Q: What does RPBE on r2SCAN+rVV10 geometries give for the CoSi2(001)/Pca2_1-Hf0.5Zr0.5O2(001)/CoSi2(001) junction in short circuit with Si termination of both electrodes (8 cation planes thick, ordered alloy, fluorite-type CoSi2 strained to fit the film, abrupt single-domain model, polarization counted from cubic fluorite, with 1/2 N added for each outermost cation at its top interface, polarized away from the top interface) (remark: not checked against measurements; the electrode is strained by up to 5.1%)?
A: The out-of-plane electric field in the film (negative if it opposes the polarization) is 1.7 MV/cm.

Q: What does PBEsol on r2SCAN+rVV10 geometries give for (0001)-oriented wurtzite Al0.67Sc0.33N between shorted (111)-oriented platinum electrodes (8 cation planes thick, ordered alloy with zigzag chains of the rarer cation, fcc Pt strained to fit the film, single domain, with 1/3 F added for each outermost cation at its top interface, polarized away from the top interface) (remark: not checked against measurements; an interface reacted)?
A: The out-of-plane electric field in the film (negative if it opposes the polarization) is 0.6 MV/cm.